Computed values

We ran PBEsol on the point defect Nb_Hf in ordered Hf1.5Zr0.5C in No. 166 (substituted fraction x = 1/12) and found that its substitution energy is 0.40 eV.
We ran PET-OMat-S (machine-learned potential) on Sn substituting for Ga (site 1 of 2) in ZnGa4GeN6 in Cm (1 in 12) and found that its substitution energy is 1.96 eV.
When the point defect Cd_In in Y3InO in No. 221 (substituted fraction x = 1/8) is calculated with N12, the substitution energy is 0.39 eV.
When Bi substituting for S in Sr2Fe3O3S2 in Pbam (1 in 8) is calculated with r2SCAN+rVV10 (remark: doubtful: it includes the strain energy of another functional's geometry), the substitution energy is 3.69 eV.
We ran r2SCAN on In substituting for Zn (next to 4 Al, 4 Ta and 4 Zn) in Ta2Zn3Al3 in Pmmm (1 in 12) and found that its substitution energy is 1.09 eV.
We ran r2SCAN+rVV10 on the point defect Al_Co (next to 4 Co and 8 Ir) in Ir5Co3 in No. 65 (substituted fraction x = 1/12) and found that its substitution energy is -1.44 eV.
We ran MS0 on the point defect I_Se in AuGaSe2 in No. 84 (substituted fraction x = 1/16) (remark: doubtful: it includes the strain energy of another functional's geometry) and found that its substitution energy is 1.63 eV.
When the point defect Te_Br (2-fold site) in Rb2NaScBr6 in No. 87 (substituted fraction x = 1/30) is calculated with PET-OMat-S (machine-learned potential), the substitution energy is 2.78 eV.
We ran SCAN+rVV10 on the point defect Ir_Ca in titanite-type CaGe2O5 in No. 15 (substituted fraction x = 1/4) (remark: doubtful: it includes the strain energy of another functional's geometry) and found that its substitution energy is 9.53 eV.
We ran PBEsol on the point defect Ag_Al in rock-salt AlN (substituted fraction x = 1/27) and found that its substitution energy is 7.89 eV.
When Sc substituting for Ba in Ba2Nb5O9 in P4/mmm (1 in 4) is calculated with MS-PBEl (remark: doubtful: it includes the strain energy of another functional's geometry), the substitution energy is 2.44 eV.
When the point defect Cu_Pt in PtPd3 in No. 187 (substituted fraction x = 1/9) is calculated with HSE06 (remark: doubtful: it includes the strain energy of another functional's geometry), the substitution energy is -0.36 eV.
We ran r2SCAN on Ba substituting for Cs in Cs2NaFeBr6 in I4/mmm (1 in 6) (remark: not the ground state) and found that its substitution energy is -2.27 eV.
When the point defect Li_Ag in RhAgF6 in No. 148 (substituted fraction x = 1/4) is calculated with r2SCAN, the substitution energy is -3.40 eV.
When Sr substituting for Eu in EuPtGe in P213 (1 in 8) is calculated with r2SCAN, the substitution energy is 0.14 eV.
We ran PBEsol on the point defect N_O (2-fold site) in KLiSO4 in No. 173 (substituted fraction x = 1/24) and found that its substitution energy is 5.15 eV.